DD-PBE0 on HSE06 geometries gives a pair made of a W dopant on a Hf site and an Al dopant on a Hf site in ordered Hf0.5Zr0.5O2 (#7) (polar orthorhombic phase, Hf and Zr in alternate (001) planes, charge -1, spin 1, about C1 symmetry, nucleus: Zr with 7 O at 2.02 to 2.34 Å, 3.41 Å from the atom with the most spin) (remark: not checked against measurements) a quadrupole coupling eQVzz/h of ⁹¹Zr of -28.9 MHz.
CCSD(T)//ωB97X-D3(BJ) gives the gas-phase ion-pair formation e⁻ + AlMe2(NHtBu) → AlMe2⁻ + NHtBu⁺ (rearranged) + e⁻ (remark: not checked against measurements) a thermochemical threshold energy at 0 K of 8.49 eV.
r2SCAN gives the Al-B pair (Al on Mo's site and interstitial B) in Mo (Im-3m) (108-site supercell, 4.77 Å apart, sharing 1 host neighbour, B beside 6 Mo) a change in the relaxation volume on pairing of -0.4 Å³, a largest displacement of a host atom of 0.47 Å, a Bader charge of Al of 1.20 e, a shortest Al-Mo distance of 2.73 Å, a displacement of Al off the lattice site of 0.09 Å and a Bader charge of B of -1.02 e.
RPBE + transition-state theory with a kT/h prefactor gives a near-interface Si dangling bond with two O and one Si back-bonds at SiO2 on Si(110) (1.4 Å into the amorphous SiO2 from interface 1, total charge 0, reaction: Si-H + NH3 → Si-NH2 + H2) (remark: one path at one site in one model; an end point may not be fully relaxed; more than one step, with one saddle converged; not checked against measurements) a log10 of the zero-point-corrected reverse rate per second (at 125 °C) of -13.8 and a log10 of the zero-point-corrected reverse rate per second (at 400 °C) of -2.7.
r²SCAN ΔSCF on r²SCAN+rVV10 geometries predicts that an N atom (in C6H18N3Sn; bonded to 2 C and Sn; accepting an H bond from N) of the adsorbed product of the step N-H* + Sn(NMe2)4 → N-Sn(NMe2)3* + HNMe2 on AlN(10-10), with one NH2 on each top Al and one H on each top N (coverage 1.08 per nm²) (remark: not checked against measurements; the product may have lower forms) has a core-level N 1s binding-energy shift (relative to N bonded to 2 C and Sn in gaseous Sn(NMe2)4) of -1.54 eV, an initial-state part of the N 1s shift (relative to N bonded to 2 C and Sn in gaseous Sn(NMe2)4) of -0.48 eV and a final-state (screening) part of the N 1s shift (relative to N bonded to 2 C and Sn in gaseous Sn(NMe2)4) of -1.06 eV.
LDA on r²SCAN+rVV10 geometries predicts that a free-standing (100) film of 6 cation layers cut from polar orthorhombic (Pca21) ZrO2 (polar axis c, 1×2 cell, bare, doped with 1 Al for Zr and 1 F for O per 51 Å² cell, dopants in the second cation layer) (remark: not checked against measurements) has a solution energy (taking up corundum and HF and giving off monoclinic ZrO2 and H2O) of -0.805 eV per Al and a change on doping in the vacuum-level step (face near the dopants minus far face) of 0.30 eV.
r2SCAN gives oxygen interstitial (O_i) in a-In-Ga-Zn-O with In:Ga:Zn = 3:2:1 (at a site where it rests at charge 0 as a peroxide ion, with O bonded to In at 2.28 Å, In at 2.43 Å, In at 2.49 Å, and O bonded to In at 2.14 Å, In at 2.20 Å, In at 2.43 Å, Fermi level at the conduction band minimum, against ½O2) (remark: a learned potential made the glass; not checked against measurements, and a related check on crystals missed; a single hole may be bound too weakly; one site in one model; a lower form of another sort isn't counted; the holes would rather be in the valence band) a formation energy (charge -1) of 0.10 eV.
r²SCAN with HSE06 band edges predicts that interstitial Pd in wurtzite BeO (with the pure elements as reservoirs) (remark: a lower state may be missing; not checked against measurements) has a formation energy with Fermi level in mid gap of 10.91 eV and a most stable charge with Fermi level in mid gap of 0.00 e.
r²SCAN on HSE06 geometries gives a pair made of a substitutional Ge impurity and a substitutional Au impurity in diamond cubic Si (#227) (charge 0, spin 3/2, about C3v symmetry) (remark: the ground state is unsure) a net spin on all the Au atoms of 0.50 electrons, a net spin on all the Ge atoms of 0.28 electrons and a net spin on all the Si atoms of 2.22 electrons.
PBEsol gives the band of the O-H stretch of weakly hydrogen-bonded OH bonded to Si (the higher in wavenumber of 2 such; 2 modes per cell) at the reacting site before the step O-H* + HfCp(NMe2)3 → O-Hf(C5H5)(NMe2)2* + HNMe2 on hydroxylated α-cristobalite SiO2(101) (single silanols, 4.9 OH/nm²) (1.6 nm² cell) (remark: not checked against measurements; rough, from few k-points) an infrared intensity (per cell, summed over both in-plane directions) of 790 km/mol.
PBEsol gives rocksalt-structured ZnO with substitutional Sc (12.5% of cation sites) and charge-compensating cation vacancies (6.25% of cation sites) (stress-free, one quasi-random Zn39Sc6O48 cell) (remark: the same calculation in HSE06 missed its lab check) a computed band gap (counting any defect levels) of 1.49 eV.
LAK ΔSCF on r²SCAN geometries predicts that an O atom (neighbours Ga at 1.83 Å (which has 4 O), In at 2.18 Å (6 O), In at 2.21 Å (6 O); 3.71 Å from the defect) at an O vacancy with one H 2.3 Å away (charge -1; as H on metal; the missing O was bonded to 1 In and 2 Ga; the metals nearest to the vacant site are Ga at 1.5 Å, Zn at 1.6 Å, Zn at 2.3 Å, Ga at 2.5 Å and Ga at 3.0 Å) in amorphous InGaZnO4 (remark: not checked against measurements; a learned potential made the glass; metals trap two of the electrons, and in HSE06 such forms are almost never as stable as charge +1; without the cell's charged background, about 0.2 eV higher per unit of positive charge) has a core-level O 1s binding-energy shift (relative to its element's mean in the defect-free film) of -0.08 eV.
HSE06 ΔSCF on r²SCAN+rVV10 geometries predicts that a surface Hf atom (bonded to 6 O and H; 1.6 Å below the adsorbate-free surface's top heavy atom) beside the adsorbed product of the step O-SiH2(NHtBu)* + H2O → O-SiH2(OH)* + tBuNH2 (earlier: SiH2(NHtBu)2 binds at O-H and loses NHtBu as tBuNH2) on hydroxylated m-HfO2(-111) with terminal and bridging OH coverages of 2.3 and 2.3 nm⁻² (coverage 0.76 per nm²) (remark: its lab check passed, but had no case like this; the product may have lower forms; less sure for a transition metal in a compound) has a core-level Hf 4f7/2 binding-energy shift (relative to the substrate's own line) of 0.03 eV.
TASK gives a Ge vacancy defect near the (001) Ge/SiO2 interface (7.7 Å into the Ge from interface 1, at a site bonded to 4 Ge) (remark: one site in one model; not converged with the cell's size; the same calculation in HSE06 missed its lab check) a transition level above valence band of Ge (-1/-2) of 0.16 eV and a transition level above valence band of Ge (-2/-3) of 0.64 eV.
B3LYP-D4/C-PCM predicts that the first transition state in the aqueous cleavage of the Si-O bond of SiH(GeH3)2-OH (a cluster model of SiGe) by water (3 further explicit waters, in pure water, associative path; at this point: Si-O forms and 2 H transfers) has a Si-O distance (bond to the leaving group) of 1.712 Å, a magnitude of the imaginary frequency of 413 cm-1, a Si-O distance (forming bond) of 1.778 Å and an angle between the forming bond and the bond to the leaving group of 91 degrees.
PBEsol on rescaled r²SCAN geometries gives interstitial Br in RhSi (Pnma) (Br takes a site of Si and pushes that atom out, under 1 bar of Br2, if no compound forms) (remark: not checked against measurements; the lowest interstitial has a host atom off its site, which may take a high barrier to reach; the small cell strains the interstitial, raising its energy) a log10 of the solubility in Br atoms per host atom (100 °C) of -81.5, a log10 of the solubility in Br atoms per host atom (400 °C) of -47.2 and a log10 of the solubility in Br atoms per host atom (800 °C) of -31.2.
r²SCAN+rVV10 gives the reaction SiH2Cl2(g) → SiH2Cl* + Cl* (dissociative adsorption) at the two atoms of one dimer (bare Si and bare Si) on otherwise H-covered 2×1 surface of 3C-SiC(001) (1.52 nm² cell) a zero-point correction to the adsorption energy before reaction of 0.03 eV and a zero-point correction to the reaction energy (from the separated reactants to the product) of 0.06 eV.
rev-vdW-DF2 predicts that N2H4(a) → NH2NH(a) + H(a) on the Ru(0001) surface with a preadsorbed fluorine density of 11.8 atoms/nm² (1.02 nm² cell) (remark: not checked against measurements) has a reaction energy (each species adsorbed separately) of 1.04 eV.
r²SCAN ΔSCF on HSE06 geometries gives an O atom (bonded to 1 O at 1.45 Å, 1 Ga at 1.97 Å and 1 In at 2.23 Å; 3.3 Å from the defect's centre; 3.2 Å into the amorphous InGa3Zn2O8 from the interface) at a Ga vacancy with added H (charge 0; 1.5 Å into the amorphous InGa3Zn2O8 from the interface) in a stack of amorphous Al2O3 on amorphous InGa3Zn2O8 (remark: atoms' shifts narrowly missed their lab check; one small model of the interface; includes a wider rearrangement of the stack; atoms move off their sites; a final state kept from drawing electrons into an empty level) a core-level O 1s binding-energy shift (relative to the mean line inside the amorphous InGa3Zn2O8 without the defect) of 1.74 eV.
ωB97M-V/SMD//B3LYP-D4 with no outer waters gives the uncharged aqueous species [Pt(C5H7O2)(OH)(H2O)] (square planar, singlet, ligand bound by 2 carbonyl O; ligand, in any protonation state: acetylacetonate) (remark: a structure keeps a stray imaginary mode) a lowest Wiberg bond order from Pt to the ligand's carbonyl O of 0.36, a highest Wiberg bond order from Pt to the ligand's carbonyl O of 0.45, a Wiberg bond order from Pt to hydroxide of 0.49 and a Wiberg bond order from Pt to water of 0.30.
HSE06 predicts that a Mn dopant on a Si site in sinoite (Si2N2O) (charge +1, spin 1, about C1 symmetry, nucleus: Si with 1 O at 1.61 Å and 3 N at 1.71 to 1.76 Å, 3.12 Å from the atom with the most spin) (remark: the isotropic part lacks core polarization) has an isotropic ²⁹Si hyperfine coupling a of -6.61 MHz and an axial ²⁹Si hyperfine coupling b (A∥ = a + 2b) of -0.94 MHz.
r²SCAN+rVV10 predicts that Hf(NMe2)4 adsorbed on bare monoclinic ZrO2(001) (coverage 0.93 per nm², intact) (remark: partly dissociated, with a bond stretched by over 18%; the clean slab may have lower forms) has a deformation energy of the surface of 1.17 eV, a deformation energy of the adsorbate of 3.05 eV, an interaction energy of the deformed adsorbate and surface of -8.89 eV and a nonlocal dispersion term of the adsorption energy of -1.09 eV.
rev-vdW-DF2 predicts that carbon adatom on the aluminum-terminated Ni2Al3(10-11) surface has a shortest bond from adsorbate C to surface Al of 1.96 Å.
PBEsol + non-self-consistent spin-orbit coupling on rescaled r²SCAN geometries predicts that a self-supporting film (orientation (110), thickness 0.64 nm) of Nb3Al (#223) (7 atomic layers, both faces Nb-terminated and cut 0.92 Å above the next Al layer, 300 K, current along [001]) (remark: not checked against measurements) has a ballistic conductance per width of 3.63 G₀/nm, a ballistic conductance per cross-sectional area of 0.440 ×10¹⁵ S/m², a ratio to the bulk's ballistic conductance per area of 0.486 and a ratio to the bulk's conductivity (at the same constant relaxation time) of 0.515.